Computed values

DD-PBE0 on HSE06 geometries run on ferroelectric orthorhombic HfO2, Y atom occupying a Hf lattice site, charge +1, spin 1, about C1 symmetry (remark: a lower, rearranged state exists; the defect's images may have set the spin's place; the electron may be partly the host's own) finished: total spin population on the Hf atoms = -0.07 electrons, total spin population on the O atoms = 2.07 electrons, total spin population on the Y atoms = 0.00 electrons
r²SCAN+rVV10 on rescaled r²SCAN geometries run on TiSi [Pnma, #62], I interstitial defect, most stable site, I taken from HI with release of H2 (remark: not checked against measurements; the lowest interstitial has a host atom off its site, which may take a high barrier to reach; in the undisturbed crystal it would dissolve less, bind to vacancies much more strongly and perhaps move faster; the small cell strains the interstitial, raising its energy) finished: dissolution energy neglecting zero-point vibrations = 8.13 eV, dissolution energy with r2SCAN zero-point correction = 8.15 eV
LAK on r²SCAN geometries run on In-Zn-O in the amorphous phase (In:Zn at. ratio 1:2), Zn atom (neighbours O at 1.97, 1.97 and 1.97 Å; H at 1.73 Å; nearest metal In at 3.00 Å; 1.73 Å from the defect) at an O vacancy with two H 4.3 Å away (charge 0; as two H on metals; the missing O was bonded to 4 In; the metals nearest to the vacant site are In at 2.2 Å, In at 2.7 Å, In at 2.7 Å, In at 2.9 Å and Zn at 3.0 Å) (remark: such values missed their lab check; a learned potential made the glass; includes a lasting rearrangement of the glass) finished: zinc-67 quadrupolar coupling C_Q = 16.4 MHz, EFG tensor asymmetry = 0.65
HSE06-D3(BJ)//r²SCAN+rVV10 with a ωB97M-V cluster correction run on β-phase Si3N4(0001) at coverages of 6.0 NH2 nm⁻² and 6.0 NH nm⁻², reaction N-H* + B(OEt)3 → N-B(OEt)2* + EtOH (first ligand exchange), 1.50 nm² cell (remark: r2SCAN+rVV10 missed its lab check on barriers) finished: forward barrier from the adsorbed state = 1.39 eV, saddle-point energy relative to the reactant asymptote = 0.63 eV, E(TS) − E(adsorbed products) = 1.03 eV, overall barrier Eb (biggest climb from any state to a downstream state, up to and including desorption) = 1.39 eV
DD-r²SCAN run on HfZrO4 [Pc], Al on Hf's site, net spin 2 μB at charge +1 and 1 μB at charge 0 (remark: the same atoms are lower as another defect; the host also self-traps holes; from an extrapolated curve; such barriers missed their lab check, and real ones can be far lower) finished: classical barrier for hole capture at charge state 0 (configuration-coordinate diagram) = 0.02 eV, Marcus hole-capture barrier, q = 0 = 0.04 eV
optB86b-vdW run on parallel-stacked bilayer BN sliding from the Ab Bc to the Ab Ca configuration, under a vertical pressure of 4 GPa, sites lettered from the bottom, anions in capitals (remark: not checked against measurements; this method probably binds layers somewhat too strongly) finished: potential energy barrier for sliding one layer over the other = 9.24 meV per unit cell, E_barrier/A for interlayer sliding = 1.694 meV/Å²
DD-r²SCAN run on anatase (TiO2), Ti vacancy, net spin 2 μB at charge 0 and 1 μB at charge -1, in a metastable form at charge -1 (remark: one charge is never the lowest (negative U); such values missed their lab check) finished: vertical optical transition energy for electron ionization at q = -1 = 3.27 eV
transition-state theory with Eckart tunneling on ωB97M-V//ωB97X-D3(BJ) run on gas-phase ligand exchange Ru(CH2CHCH2)2(cod) + BH3 → RuH(CH2CHCH2)(cod) + BH2CH2CHCH2, cod: 1,5-cyclooctadiene (remark: not checked against measurements; one step's saddle wasn't found in DFT) finished: common logarithm of the limiting high-pressure reaction probability per collision at 100 °C = -10.9, common logarithm of the limiting high-pressure reaction probability per collision at 200 °C = -9.5, common logarithm of the limiting high-pressure reaction probability per collision at 300 °C = -8.6, common logarithm of the limiting high-pressure reaction probability per collision at 400 °C = -8.0
DD-PBE0 on HSE06 geometries run on 4H-SiC [P63mc], Cl on C's site next to Sc on Si's site, 4H polytype, charge +1, spin 1/2, on the quasi-cubic site of C and the quasi-cubic site of Si, about Cs symmetry, nucleus: Si with 3 C at 1.83 to 1.84 Å, 1 Cl at 2.53 Å and 2 Si at 2.60 to 2.61 Å, with the most spin finished: spin density integrated over the atom's Voronoi cell = 0.341 electrons
DFT-PBEsol run on perovskite-type BaTiO3 co-doped on the Ti sublattice with 1 Mg and 2 Nb per 8 formula units, lowest arrangement found, stress-free, space group Cm, pseudocubic axes a ≤ b ≤ c (remark: the same calculation in PBEsol on the r2SCAN+rVV10 structure missed its lab check) finished: electronic dielectric constant along a = 5.65, ion-clamped dielectric constant along b = 5.59, ε∞ (E ∥ c) = 5.59
r²SCAN+rVV10 run on bare monoclinic ZrO2(-111), surface Zr atom (bonded to 6 O, and to O of the adsorbate; 0.8 Å below the adsorbate-free surface's top heavy atom) beside adsorbed atomic O, coverage 0.75 per nm² finished: length of the shortest zirconium–oxygen bond = 2.00 Å, length of the longest zirconium–oxygen bond = 2.29 Å, Zr(surface)-O(adsorbate) bond distance = 2.29 Å
DFT-HSE06 run on w-AlN, Zr atom occupying an Al lattice site adjacent to a B atom occupying an Al lattice site, in its lowest form at each charge (remark: not checked against measurements) finished: formation enthalpy change ΔHf of the defect (q = -1, EF = E_VBM) at -1.5% hydrostatic volumetric strain = 87 meV, formation enthalpy change ΔHf of the defect (q = -1, EF = E_VBM) at +1.5% hydrostatic volumetric strain = -92 meV, E_form(ε_biax = +2%) − E_form(ε_biax = 0), (001) plane, q = -1, EF = EV = -566 meV, formation energy at -1% strain under [100] uniaxial stress relative to the unstrained crystal, charge state -1, energetically most favourable orientation, Fermi level at the valence band maximum = -2 meV, formation energy at +1% strain under [100] uniaxial stress relative to the unstrained crystal, charge state -1, energetically most favourable orientation, Fermi level at the valence band maximum = -148 meV
HSE06 (relaxed in HSE06) run on vacant O site in amorphous In–Hf–Zn oxide (In:Hf:Zn = 3:1:2), mean over sites (remark: a learned potential made the glass; not checked against measurements; the RPA puts such levels lower in energy; some of its traps are shallow in r2SCAN, and may ionise in a larger cell; leaves out sites that trap nothing; at some sites another trap is over 1 eV lower) finished: (2+/0) thermodynamic transition level below the conduction band edge = -0.27 eV, +2/0 charge transition level below the conduction-band edge, without any site change between charge states = 0.13 eV
RPBE//rev-vdW-DF2 run on C2H4* → CH2CH* + H* over the clean Al-terminated D023-ZrAl3(110) surface (remark: not checked against measurements) finished: surface reaction energy ΔE, each adsorbate in its own cell = 0.34 eV
DFT-r2SCAN run on zinc-blende GaAs, S atom occupying an As lattice site adjacent to a Ga-on-As antisite, charge -1 finished: Bader charge of one Ga atom 4.2 Å from the defect center (higher value of the 2 types at that distance) = 0.76 e, ⟨q_Bader⟩ over 5 As atoms at 5.3 Å from the defect centre = -0.67 e, ⟨q_Bader⟩ over 2 As atoms at 5.4 Å from the defect centre = -0.67 e, As Bader charge (one atom, 6.0 Å from the defect center) = -0.67 e
DD-PBE0 on HSE06 geometries run on α-quartz SiO2, Li interstitial defect adjacent to a Ga atom occupying a Si lattice site, charge +1, spin 1/2, about C1 symmetry, nucleus: Si with 4 O at 1.59 to 1.70 Å, 1.7 Å from the atom with the most spin (remark: HSE06, which gave the structure, may spread the hole too far) finished: spin density integrated over the atom's Voronoi cell = -0.012 electrons
LC-ωPBE-D3(BJ)/SMD//B3LYP-D4 run on the aqueous cleavage of the Si-Si bond of Si(OH)-Si across the dimer of a nine-atom cage cut from Si(100) and capped with H (a cluster model of silicon) by F⁻, 3 further explicit waters, etchant at 1 mol/L, associative path (remark: this method missed its lab check; the change with temperature is unreliable) finished: log10 k (Eyring, per bond, k in s⁻¹, 80 °C, 1 M etchant) = 2.6
DFT-PBEsol run on Mo [Im-3m], solute Zn on the (110) surface, unreconstructed, with the step along [1-11], on the vicinal (5 4 -1) surface with terraces 11.5 Å wide, one Zn per 8.1 Å of step, with Zn in place of a top-layer Mo atom in the terrace's middle finished: vertical distance above the unrelaxed terrace plane = 0.10 Å, shortest zinc-molybdenum distance = 2.76 Å
DD-PBE0 run on fluorine-on-oxygen substitutional defect in amorphous indium-gallium-zinc oxide (In:Ga:Zn molar ratio of 10:1:1), Fermi level at the conduction band minimum, against ½F2 and ½O2 (remark: a learned potential made the glass; not checked against measurements; some sites trap no further electrons) finished: σ of the defect formation energy E^f over all sampled sites for q = +1 = 0.31 eV
collision-limit rate theory on r²SCAN-D4//ωB97X-D3(BJ) run on gas-phase ligand exchange SnCl2 + CH3CH(CH3)OH → Sn(CH3CH(CH3)O)Cl + HCl (remark: the same calculation in ωB97M-V missed its lab check on rates; no saddle was found, and the real rate may be far lower) finished: log10 rate constant (upper bound, cm3 molecule-1 s-1, 100 °C, high-P limit) = -17.4, log10 rate constant (upper bound, cm3 molecule-1 s-1, 200 °C, high-P limit) = -16.0, log10 rate constant (upper bound, cm3 molecule-1 s-1, 300 °C, high-P limit) = -15.1, log10 rate constant (upper bound, cm3 molecule-1 s-1, 400 °C, high-P limit) = -14.5
r²SCAN ΔSCF on HSE06 geometries run on amorphous SiO2 with a monoclinic HfO2(001) overlayer, O atom (bonded to 4 Hf at 2.08 to 2.42 Å; 2.1 Å from the defect's centre; 5.3 Å into the monoclinic HfO2 from the interface) at an O vacancy (charge +2; 5.9 Å into the monoclinic HfO2 from the interface) in a stack (remark: atoms' shifts narrowly missed their lab check; one small model of the interface) finished: O 1s core-level shift relative to the same atom in the defect-free structure = 0.88 eV
HSE06-D3(BJ)//r²SCAN+rVV10 run on bare rutile SnO2(110), reaction Hf(NMe2)4 → Hf(NMe2)3* + NMe2* (dissociative adsorption), 1.29 nm² cell (remark: r2SCAN+rVV10 missed its lab check on barriers; a higher saddle may lie on the way; an electron probably moves on adsorption; charge probably enters the slab's conduction band, so it's sensitive to the k-mesh and method; its electronic state is in doubt; sensitive to the slab's thickness; the saddle covers only a later part of the step; the surface has already gained unpaired spins) finished: Ea (relative to the adsorbed state) = 0.97 eV
r²SCAN + harmonic transition-state theory run on Ru [P63/mmc], Ar migration by the interstitial mechanism, in the fastest direction, within the (001) plane (remark: not checked against measurements; the small cell strains the interstitial, raising its energy; the small cell strains the saddle, raising its energy; most of the impurity would be trapped at vacancies, so a measured diffusivity would be lower) finished: log₁₀ D (D in m²/s) at 100 °C = -18.7, log₁₀ D (D in m²/s) at 400 °C = -13.3, log₁₀ D (D in m²/s) at 800 °C = -10.7, activation energy for diffusion from the Arrhenius slope at 400 °C = 0.91 eV, log10 of the diffusion pre-exponential factor D0 (m²/s) at 400 °C = -6.4
r²SCAN ΔSCF on r²SCAN+rVV10 geometries run on hydroxylated MgO(111), with 13.1 bridging OH per nm², C atom (bonded to 3 H and In; one of 3 alike) of intact adsorbed InMe3, coverage 1.09 per nm² (remark: not checked against measurements) finished: C 1s core-level shift relative to C bonded to 3 H and In in gas-phase InMe3 = -2.45 eV, initial-state part of the C 1s shift relative to C bonded to 3 H and In in gaseous InMe3 = -1.60 eV, final-state contribution to the C 1s core-level shift vs. C bonded to 3 H and In in gas-phase InMe3 = -0.85 eV